{"formula": "rutile germanium(IV) oxide", "case": "As_Ge–N_O, Cs geometry, charge q = 0", "xc": "HSE06 at r2SCAN's lattice", "bond length N-As (at the defect) [Å]": 1.783}